Calculated properties

Within a collision-limit estimate on ωB97M(2)//PBE0-D3(BJ), the gas-phase reaction SbH2(NEtMe) → SbH2 + NEtMe (remark: not checked against measurements) is found to have a log10 of an upper bound on the high-pressure rate constant in s⁻¹ at 200 °C of -4.2, a log10 of an upper bound on the high-pressure rate constant in s⁻¹ at 300 °C of -0.2 and a log10 of an upper bound on the high-pressure rate constant in s⁻¹ at 400 °C of 2.6.